Simulation summary

r²SCAN+rVV10 gives tetragonal AlCsGePd2 (P4/nmm) a mean specific surface energy of the Wulff polyhedron of 0.27 J m-2, a percentage of total facet area from the dominant form in the equilibrium morphology of 75 %, a flatness of the crystal's equilibrium form of 5.8, an elongation of the Wulff polyhedron of 1, a sphericity (Wulff construction) of 0.58 and an E_f of a 5 nm nanoparticle of -0.458 eV per atom. r²SCAN gives monoclinic SnSrTe2 (Pm) a shear modulus μ of 15 GPa and an E of 37 GPa. HSE predicts that CaBiOBr2F (P4/nmm) has a theoretical E_gap of 3.35 eV. r²SCAN predicts that Rb2SiO3 (Cmcm) has a volumetric mass density of 3.72 g cm⁻³, a formation energy ΔEcp relative to the most competing phases of 29 meV/atom and a cohesive energy of 4.90 eV per atom. r²SCAN+rVV10 predicts that the (010) surface of Zn3BeS4 (Pmn21) has an ionization potential of 6.30 eV. r²SCAN predicts that the (100) surface of ZnSc4Hf(AsO4)6 (Imm2) has a surface energy σ of 0.70 J m-2. r²SCAN predicts that cubic AcGe3Ru (Pm-3n) has a net magnetic moment μ of 0.00 μB/atom. HSE predicts that monoclinic CaLi3LuN4Si (P21/m) has a theoretical min. direct gap of 3.70 eV and a theoretical energy gap including spin-orbit interaction of 3.25 eV. r²SCAN predicts that tetragonal Fe5GaGe2 (I4/mmm) has a V/N of 12.9 Å³ per atom. r²SCAN+rVV10 predicts that tetragonal Ag2SbSm5 (I4/mcm) has a V/N of 27.7 Å³ per atom. r²SCAN predicts that cubic BaGa3Ru (Pm-3m) has a shear modulus μ of 47 GPa and an E of 119 GPa. r²SCAN predicts that tetragonal Dy3Ga3O12Sc2 (I41/acd) has an Eb (hydrogenic donor) of 86.06 meV, an effective donor Bohr radius aD of 5.7 angstrom and a static permittivity εs in the screened Coulomb potential of a point charge of 15.2.